According to M11, half-Heusler lithium zinc arsenide in F4̄3m, #216 has a computed smallest direct gap of 5.854 eV. Experimentally, LiZnAs (F-43m) has a band gap of 1.51 eV.